Calculated properties

formula & symmetry & system & functional & remark & result \\
\hline
C16 Al$_2$Cu & - & Y atom occupying an Al lattice site & RPBE & not checked against measurements & relaxation volume ΔV$_{rel}$ 14.8 Å^3; biaxial strain coefficient of the formation energy, (001) plane, tensile strain positive -14 meV/%; slope of defect formation energy vs. axial tensile strain, uniaxial stress in the [100] direction -4 meV/% \\
dissociation of adsorbed C$_2$H$_2$ into adsorbed CHC and an adsorbed H atom on Si-terminated MnP-type RhSi(011) (axes b < a < c) & - & - & r2SCAN+rVV10//rev-vdW-DF2 & the same calculation in rev-vdW-DF2 missed its lab check & intrinsic activation energy of the surface step, from the adsorbed reactant 1.28 eV; saddle-point energy with respect to the gaseous reactant -1.12 eV \\
gas-phase reaction BiMe3 → BiMe2 + Me & - & - & ωB97M(2)//PBE0-D3(BJ) & not checked against measurements & bond-breaking enthalpy at 298 K 219.3 kJ mol⁻¹ \\
interstitial F at the coincidence interface of Si-terminated CoSi2(111) with two sheets of graphene & - & one solute atom per 1.10 nm², matched at 3:7 surface cells, rotated by 10.9°, graphene strained by 0.1% and 0.1% & RPBE+D4 & the same calculation in r2SCAN missed its lab check; an idealized interface, with no sites tried inside the graphene & Rice-Wang embrittlement energy per solute atom, signed negative for embrittlers and positive for cohesion enhancers, solute ending up on the CoSi$_2$ fracture surface -0.64 eV \\
gas-phase reaction GaMe2Cl → GaMe2 + Cl & - & - & a collision-limit estimate on ωB97M-V//PBE0-D3(BJ) & not checked against measurements & log10 k$_∞$ (s⁻¹), upper bound, 200 °C -33.8; log10 k$_∞$ (s⁻¹), upper bound, 300 °C -25.0; log10 k$_∞$ (s⁻¹), upper bound, 400 °C -18.8 \\
amorphous InGaZnO4 & - & Zn atom (neighbours O at 1.98, 1.99 and 2.00 Å; H at 1.60 Å; nearest metal Zn at 2.75 Å; 1.6 Å from the defect) at an O vacancy holding one H (charge -1; as H on metal; the missing O was bonded to 1 Ga and 3 Zn; nearest metals Zn at 1.8 Å, Zn at 1.9 Å, Zn at 2.0 Å, Ga at 3.0 Å and In at 3.3 Å) & r2SCAN ΔSCF & not checked against measurements; a learned potential made the glass; it may ionize in a larger cell; metals trap two of the electrons, and in HSE06 such forms are almost never as stable as charge +1; without the cell's charged background, about 0.2 eV higher per unit of positive charge & Zn 2p chemical shift in binding energy, referenced to the average of all Zn sites in the defect-free film 0.16 eV \\
the gas-phase dissociation TiCl3(OSiH3)⁺ → TiCl3 + SiH3O⁺ (rearranged) & - & - & ωB97M-V//ωB97X-D3(BJ) & not checked against measurements; unsure, as CCSD(T) disagrees; the ion is at best metastable & 0 K dissociation energy -0.20 eV \\
Zr(NEtMe)4 adsorbed on Si(111), with one CH3 on each top Si atom & - & coverage 0.65 per nm², intact & r2SCAN+rVV10 & not checked against measurements & E$_{ads}$ (negative for stable adsorption) -0.66 eV \\
adatom of Au on free-standing puckered monolayer SnS & - & - & HSE06 & such sites, shapes and spins missed their lab check & height of the Au atom above the outermost atomic plane (q = 0) 1.21 angstrom; Au Bader charge, charge state 0 -0.30 e; net spin magnetic moment (q = -1) 0.0 Bohr magnetons; Au–S bond length to the nearest neighbor (q = -1) 2.53 angstrom; height of the Au atom above the outermost atomic plane (q = -1) 1.08 angstrom; Au Bader charge, charge state -1 -0.47 e \\
a free-standing (001) film of 2 cation layers cut from polar orthorhombic (Pca21) Hf0.5Zr0.5O2 & - & polar axis c, Hf and Zr in alternate planes, with 1 × (OH⁻ added on the positive face and H⁺ added on the negative face) per 26 Å² cell & PBEsol on r2SCAN+rVV10 geometries & not checked against measurements; it may have no barrier to the lower form; only metastable & surface energy γ (mean of both faces, relative to the crystal and free H2O at 0 K) 1.08 J/m²; energy with respect to the bulk monoclinic (P21/c) phase and isolated H$_2$O at 0 K 948.6 meV per cation \\
amorphous indium gallium zinc oxide with an atomic ratio of In:Ga:Zn = 3:1:1 & - & O atom (bonded to 4 In; 3.05 Å from the defect) at an O vacancy holding one H (charge +1; as H on metal; the missing O was bonded to 3 In; nearest metals In at 2.0 Å, In at 2.1 Å, In at 2.2 Å, In at 3.2 Å and Ga at 3.6 Å) & LAK on r2SCAN geometries & such values missed their lab check; a learned potential made the glass & C_Q(¹⁷O) 1.49 MHz \\
baddeleyite-type HfO$_2$ & - & pair made of a C atom occupying an O lattice site and a vacancy on the O sublattice, charge +4, at a 4-fold site of O and a 3-fold site of O, C1 symmetry, atom: the defect's C, with 2 O and 3 Hf as neighbours & r2SCAN & - & highest local vibrational mode (LVM) frequency with only this atom allowed to move 843 cm-1; ν̃_E (intermediate-stiffness axis, all other atoms fixed) 483 cm-1; Einstein wavenumber along the softest principal axis (all other atoms fixed) 449 cm-1 \\
bare W(110) & - & ordered monolayer of the thiol C4H10S (R-SH → RS* + ½ H2, R = butyl), 4.04 molecules per nm², 2 per cell & rev-vdW-DF2 & not checked against measurements & reaction energy per molecule relative to the uncoated surface and gas-phase molecules (negative = favorable) -2.67 eV; area-normalized reaction energy with respect to the uncoated substrate and the vapor (negative values favorable) -10.8 eV/nm²; work function of the bare surface 5.10 eV \\
a free-standing (001) film of 6 cation layers cut from anatase (I41/amd) TiO2 & - & 2×2 cell, with 1 × (3 O replaced by 2 N) on each face per 57 Å² cell & r2SCAN+rVV10 & not checked against measurements & longitudinal surface stress along the 7.55 Å edge of the surface cell (negative if compressive) 3.80 N/m; surface stress perpendicular to the 7.55 Å cell edge (tensile positive) 3.84 N/m; magnitude of the surface shear stress along the 7.55 Å cell edge 0.00 N/m \\
isolated Os adatom on Os(0001) & - & - & r2SCAN+rVV10 & - & shortest adatom–Os bond length at the global-minimum site 2.38 angstrom; height above the topmost atom of the clean surface at the most stable adsorption site 1.73 angstrom; Bader charge q in the most favorable site -0.15 e; adatom local spin magnetic moment, magnitude, by Hirshfeld analysis at the energetically most favorable site 0.00 Bohr magnetons; energy in the hcp hollow less that in the fcc hollow -0.398 eV \\
Pca2_1 HfO$_2$ (001) slab in vacuum (6 cation layers) & - & polar axis c, 1×2 cell, with 2 × (OH⁻ added on the positive face and H⁺ added on the negative face), doped with 1 Ba for Hf and 1 O vacancy per 52 Å² cell, dopants in the outermost cation layer at the polarization's positive face & r2SCAN on r2SCAN+rVV10 geometries & not checked against measurements & solution energy (taking up rock-salt BaO and giving off monoclinic HfO2) -1.880 eV per Ba \\
fifth transition state in the aqueous cleavage of the Si-N bond of Si(OH)-NH at a corner of the cage Si4(NH)6, whose other corners bear H (a cluster model of silicon nitride) by water (helped by H3PO4) & - & 3 further explicit waters, etchant at 1 mol/L, associative path; at this point: Si-O breaks & ωB97M-V/SMD//B3LYP-D4 & the vibrations don't confirm a saddle & Si–N(leaving group) Wiberg bond index 0.43; IAO atomic charge at the Si centre 1.76 e; IAO charge on the leaving N -0.94 e \\
amorphous Si$_{40}$O$_{40}$N$_{18}$C$_{10}$H$_{14}$ cell representing SiOCN with 11 at.% H & - & reaction Si-N + H2O → Si-OH + H-N of one molecule with one Si-N bond, at one 1.72 Å bond picked as typical, with the attacked Si bonded to 2 O and 2 N, and the leaving N to 3 Si at angles of 122° and 127° to the bond, before the molecule comes & r2SCAN+rVV10 & the glass is a bond-switching model & Bader atomic charge Q of the attacked silicon centre 3.18 e; q$_{Bader}$(leaving N) -2.30 e \\
zinc-blende SiGe & F-43m & H migration by the interstitial mechanism, an ordered alloy, path: the lowest for long-range travel, charge -1 & HSE06 & not checked against measurements & lowest principal value of the migration dipole tensor, P$_{saddle}$ − ⟨P$_{ground}$⟩ with the ground state averaged over its orientations (positive when it dilates the lattice) -5.2 eV; middle principal value of the elastic dipole difference between the transition state and the orientational average of the ground state, positive for expansion 2.6 eV; maximum eigenvalue of the elastic dipole difference P$_{saddle}$ − ⟨P$_{gs}$⟩, with ⟨ ⟩ the average over orientations (positive = expansive) 2.6 eV \\
alpha-quartz SiO$_2$ & P3$_2$21, #154 & pair made of a Mg atom occupying a Si lattice site and a N atom occupying an O lattice site, charge -1, spin 1, about C1 symmetry, nucleus: O with 2 Si at 1.60 to 1.62 Å, 2.71 Å from the atom with the most spin & r2SCAN on HSE06 geometries & - & ¹⁷O quadrupole coupling constant -4.88 MHz; spin density integrated over the atom's Voronoi cell 0.018 electrons \\
C$_2$H$_4$* on Al-terminated RuAl(100) & - & - & rev-vdW-DF2 & this method missed its lab check on binding energies & ΔG$_{ads}$ (harmonic approximation, 200 °C, 10 Pa) 0.25 eV; ΔG$_{ads}$ (harmonic approximation, 300 °C, 10 Pa) 0.50 eV; ΔG$_{ads}$ (harmonic approximation, 400 °C, 10 Pa) 0.74 eV \\
gas-phase reaction Hf(CH3O)(MeCp)2(CH3) + HOSiH2OSiH2OH → Hf(OSiH2OSiH2OH)(MeCp)2(CH3) + CH3OH & - & second reactant: a molecular model of a pair of neighbouring silanols; surface modeled: silica & PW6B95-D3(BJ)//ωB97X-D3(BJ) & not checked against measurements & reaction enthalpy ΔH$_r$ (298 K) -42.1 kJ mol⁻¹ \\
ZrO$_2$:Ti (Pca2₁, Ti on 12.5% of cation sites) & - & (001) film at 0% biaxial strain, one quasi-random Zr28Ti4O64 cell & r2SCAN & not checked against measurements & mean static k value at fixed strain 32.5; out-of-plane static relative permittivity of the film, strain-clamped 37.7; ⟨ε$_∞$⟩ 5.22; ε$_{11}$^S (static, a = long axis) 24.2; ε$_{22}$^S (static) 35.5; ε$_{cc}$(0) at fixed strain, c being the polar axis 37.7 \\
N/Ti-terminated TiN(100) with adsorbed Ti(NH$_2$)Cl$_4$ & - & - & rev-vdW-DF2 & - & shortest adsorbate-to-substrate Ti–N bond distance 2.15 angstrom; shortest titanium-titanium bond from adsorbate to surface 3.09 angstrom; shortest adsorbate-to-substrate Cl–Ti bond distance 2.45 angstrom; shortest adsorbate-to-substrate N–Ti bond distance 2.11 angstrom; max. Ti-Cl bond length (adsorbate) 2.46 angstrom; Ti–N bond length in the adsorbate 2.08 angstrom \\